Simulation summary

La1 Sb1 Sc1 in I4/mmm, face: (0 0 1) by a learned potential, on slabs that it relaxed and DFT didn't → mean surface energy of the equilibrium shape, from slabs that a learned potential relaxed and DFT didn't 1.09 J/m², share of the equilibrium shape on its main form of face, from slabs that a learned potential relaxed and DFT didn't 34 %, flatness of the equilibrium shape, from slabs that a learned potential relaxed and DFT didn't 1.24, elongation of the equilibrium shape, from slabs that a learned potential relaxed and DFT didn't 1, sphericity of the equilibrium shape, from slabs that a learned potential relaxed and DFT didn't 0.94, share of the equilibrium shape on {001}, from slabs that a learned potential relaxed and DFT didn't 24 %
I1 Li3 O1 in Cmcm by r2SCAN meta-GGA → electronic permittivity by r2SCAN 3.50
Ba1 Cs1 Sb1 in Pnma, H interstitial defect (H_i) by the study of a defect in DD-RSH-CAM (on r2SCAN+rVV10's structures) → defect's donor level by DD-RSH-CAM, below the conduction-band bottom 1.05 eV, defect's acceptor level by DD-RSH-CAM, above the valence-band top 1.19 eV, defect's deepest level by DD-RSH-CAM, from the nearer band edge 1.05 eV
Hf1 N2 S2 Tb2 in P2/m by r2SCAN meta-GGA → energy of formation -2.12 eV/atom
F6 Ni1 Pt1 in R-3 by r2SCAN meta-GGA → net moment 0.25 μB/atom; vs lab value: saturation moment per atom = 0.136 μB (LiSbF6 type, 4.2 K, magnetization vs 1/H)
Pa in I4/mmm, (321) surface by r2SCAN meta-GGA → work function 3.34 eV
GaP containing 1×10¹⁵ beryllium atoms per cm³ and subjected to +0.5% strain by effective-mass theory with HSE06 parameters → rms radius 2.46 nm
Li2 S3 Sn1 in C2/m by r2SCAN+rVV10 → density 3.52 g/cm³, energy above competing phases -23 meV/atom, cohesive energy 3.72 eV/atom; vs lab value: Li2 S3 Sn1 (monoclinic, C2/c): density = 3.507 g/cm³ (X-ray density)
Br1 N2 O4 Pa3 in R-3m, (0001) slab by DFT (PBE) → surface energy 0.26 J/m2
Mo1 O6 Te1 in R-3 by r2SCAN+U → energy of formation -1.42 eV/atom
Al10Ga26N36 containing beryllium as an impurity by VASP (PBE+U) → level above the valence edge 0.6793 eV, barrier to hole capture 3.91e-06 eV, log10 of the hole capture coefficient -4.35 cm³/s, DLTS peak temperature 264 K
YCuPb in P63mc by r2SCAN meta-GGA → net moment 0.00 μB/atom
Ba1 O6 Si2 Sr1 in P21 by r2SCAN meta-GGA → calculated least direct gap 5.31 eV
LaLuMg2 in Fm-3m, (331) surface by r2SCAN meta-GGA → surface energy 1.05 J/m2
Rb1 Te3 Y1 Zn1 in Cmcm by r2SCAN+rVV10 → energy of formation -1.29 eV/atom
nitrogen-doped ZnSe with a dopant concentration of 10^16.89 cm⁻³, grown at 1000 °C and anion share 0 by VASP (PBEsol) → log10 of the holes per cm³ 16.81, acceptor level 0.0820 eV, log10 of the solubility per cm³ 19.16, supersaturation -0.804 eV
chalcopyrite NaPN2 in I-42d by r2SCAN meta-GGA → net moment 0.00 μB/atom
layer of Ga23In13N36 4 nm thick containing barium impurities by VASP (HSE06 on PBE+U geometries) → level above the valence edge 1.027 eV, barrier to electron capture 0.112 eV, log10 of the SRH lifetime -8.61 s, internal quantum efficiency at 1000 A/cm² 24.7 %
palladium diarsenide (PdAs2) in Pa-3 by r2SCAN meta-GGA → density 7.77 g/cm³, energy above competing phases -101 meV/atom, cohesive energy 3.63 eV/atom, states at Fermi level 0.15 per eV per atom; vs lab value: density = 7.93 g/cm³ (pyrite, single crystal, calculated from the measured unit cell)
Cs3TlCl4 in Im-3m by r2SCAN+rVV10 → density 4.77 g/cm³, energy above competing phases 19 meV/atom, cohesive energy 3.28 eV/atom
gallium-doped germanium grown at 900 °C with a dopant concentration of 10^20.62 cm⁻³ by our DFT code (r2SCAN) → log10 of the holes per cm³ 20.62, log10 of the solubility per cm³ 20.94
LaYNi3 in Cmc21 by r2SCAN meta-GGA → net moment 0.00 μB/atom
Ba2 Ru1 in Fm-3m by r2SCAN+rVV10 → density 6.24 g/cm³, energy above competing phases 434 meV/atom, cohesive energy 3.28 eV/atom, states at Fermi level 0.32 per eV per atom
Be1 Cs1 Se3 Y1 in Cmcm by r2SCAN meta-GGA → energy of formation -1.66 eV/atom